Calculated properties

HSE06+D3(BJ) run on PtSSe (space group #166), vanadium at the platinum position, 1/8 substitution (remark: doubtful: the moment doesn't fit the electron count, so bands are partly filled on this k-mesh) finished: calculated widest gap near the Fermi level = 0.539 eV, calculated gap between filled and empty levels = 0.000 eV, net spin moment of the cell = 1.25 μB, largest spin moment on one atom = 1.756 μB
AK13 run on Be5Zn5S8Te2 (space group #8), neutral zinc on the beryllium site (Zn_Be) (site 3 of 5), 40-atom host supercell finished: calculated widest gap near the Fermi level = 2.468 eV, calculated gap between filled and empty levels = 2.468 eV
r2SCAN0 run on ordered Hg0.25Zn0.75S (space group #6), neutral sulfur on the mercury site (S_Hg) (site 2 of 2), 32-atom host supercell finished: calculated widest gap near the Fermi level = 2.163 eV, calculated gap between filled and empty levels = 2.163 eV
r2SCAN+SOC run on Ga7AlSb8 (space group Amm2), Zn substituting for Ga (site 3 of 4), 1 in 14 finished: calculated widest gap near the Fermi level = 0.232 eV, calculated gap between filled and empty levels = 0.000 eV
HSE06 run on BeZnGe2As4 (space group I-4), In substituting for Ge (site 1 of 2), 10% In finished: calculated widest gap near the Fermi level = 1.299 eV, calculated gap between filled and empty levels = 0.000 eV
r2SCAN+D3(BJ)-ATM run on Na3InP2O8 (space group C2/m), Ge substituting for P, 1 in 8 finished: calculated widest gap near the Fermi level = 3.426 eV, calculated gap between filled and empty levels = 0.745 eV
LDA run on chalcopyrite ZnSiAs2 (space group I-42d), Sb substituting for As, 1 in 16 finished: calculated widest gap near the Fermi level = 0.851 eV, calculated gap between filled and empty levels = 0.851 eV [experiment: undoped ZnSiAs2 (chalcopyrite, I-42d): band gap = 1.7 eV (298 K)]
HSE06 run on SiO2 (space group #9), silver at the silicon position (Ag_Si) (site 2 of 2), 1/12 substitution finished: calculated widest gap near the Fermi level = 4.246 eV, calculated gap between filled and empty levels = 1.908 eV, net spin moment of the cell = 3 μB, largest spin moment on one atom = 0.799 μB [experiment: undoped SiO2 (amorphous): band gap = 8.9 eV (approximate)]